DFT results

We ran DFT-PBE on LiFeF₄ (C2) and found that its magnetic moment is 0.28 μB per atom.
We ran r²SCAN+U on K₂MoBr₄ (P4/mmm) and found that its magnetic moment is 0.00 μB per atom.
We ran r²SCAN+rVV10 on Hf2TiNbTe2 (P4mm) (remark: the magnetic order is undecided) and found that its magnetic moment is 0.22 μB per atom.
When Ca2Cu3O5 (Cmmm) is calculated with DFT (r2SCAN), the magnetic moment is 0.00 μB per atom.
We ran r²SCAN+rVV10 on ZrTe5 (Cmcm) and found that its magnetic moment is 0.00 μB per atom.
We ran DFT (r2SCAN) on SrEuRh₄P₄ (P4/mmm) and found that its magnetic moment is 0.00 μB per atom.
We ran r²SCAN+U on InCrCl₃ (C2/c) and found that its magnetic moment is 0.80 μB per atom.
We ran DFT (r2SCAN) on HfPdP (Pnma) and found that its magnetic moment is 0.00 μB per atom.
We ran DFT-PBE on Ca₂Au₃Al (P6₃/mmc) and found that its magnetic moment is 0.00 μB per atom.
We ran DFT-PBE on BaNi₂Si₄ (I4/mmm) and found that its magnetic moment is 0.00 μB per atom.
We ran HSEsol on KCaP (P63/mmc) and found that its magnetic moment is 0.00 μB per atom.
We ran HSE06+D3 on TlBiO₂ (C2/c) and found that its magnetic moment is 0.00 μB per atom.
When FeBe₂H₆ (Fm-3m) is calculated with DFT-PBE, the magnetic moment is 0.00 μB per atom.
We ran r²SCAN+rVV10 on Hg2PCl2 (C2/m) and found that its magnetic moment is 0.00 μB per atom.
When Li6TaNbO8 (P2) is calculated with DFT (r2SCAN), the magnetic moment is 0.00 μB per atom.
When PbCrSiO₅ (P-1) is calculated with r²SCAN+U, the magnetic moment is 0.25 μB per atom.
When Sr₂HfZrO₆ (I4/m) is calculated with hybrid DFT (HSE06), the magnetic moment is 0.00 μB per atom.
We ran DFT (r2SCAN) on Rb2PtC2 (P-3m1) and found that its magnetic moment is 0.00 μB per atom.
When LaCu₃Te₃ (R-3) is calculated with DFT (r2SCAN), the magnetic moment is 0.00 μB per atom.
We ran HSEsol on NaAgCl₃ (Cc) and found that its magnetic moment is 0.00 μB per atom.
When NiReO₄ (P2₁/c) is calculated with DFT (r2SCAN), the magnetic moment is 0.22 μB per atom.
We ran r²SCAN+rVV10 on ZrSeCl (P-1) and found that its magnetic moment is 0.00 μB per atom.
When La₂AgNiO₅ (P4/mbm) is calculated with DFT (r2SCAN) (remark: the magnetic order is undecided), the magnetic moment is 0.11 μB per atom.
We ran DFT-PBE on LaAg₂In (Fm-3m) and found that its magnetic moment is 0.00 μB per atom.